Simulation summary

According to r2SCAN+U, Ni(VO)2(PO4)2 (P2_1/c, no. 14) (T = 300 K) has a phonon frequency below which 50% of the heat is carried for a grain size of 100 nm of 84 1/cm and a phonon frequency below which 90% of the heat is carried for a grain size of 100 nm of 313 1/cm.
Measurements on LiTaO3 (R3c) find a thermal conductivity of 4.04 W/(m K) (congruent, 48.5% Li/(Li+Ta), bulk) and a thermal conductivity of 4.2 W/(m K) (single crystal). According to r²SCAN, lithium tantalate (LiTaO3) (P-1, no. 2) (T = 300 K) has a κL,a of 5.9 W/mK, a b-axis lattice thermal conductivity of 3.4 W/mK and a κL along c of 7.4 W/mK.
At the r2SCAN+rVV10 level, CuAlP2S6 (R3, no. 146) shows a F_vib(50 K) of 51 meV atom⁻¹, a F_vib(100 K) of 49 meV atom⁻¹, a F_vib(200 K) of 36 meV atom⁻¹, a F_vib(298 K) of 15 meV atom⁻¹, a F_vib(600 K) of -90 meV atom⁻¹ and a F_vib(1000 K) of -285 meV atom⁻¹.
At the r²SCAN level, ScGaAl2O6 (C2/c, no. 15) shows an rms displacement of Sc along the a axis at 298 K of 0.079 Å, an rms displacement of Sc along the b axis at 298 K of 0.060 Å, a r.m.s. amplitude of thermal vibration of Sc along the c-axis at T = 298 K of 0.059 Å, an rms displacement of Ga along the a axis at 298 K of 0.072 Å, an rms displacement of Ga along the b axis at 298 K of 0.070 Å and a r.m.s. amplitude of thermal vibration of Ga along the c-axis at T = 298 K of 0.056 Å.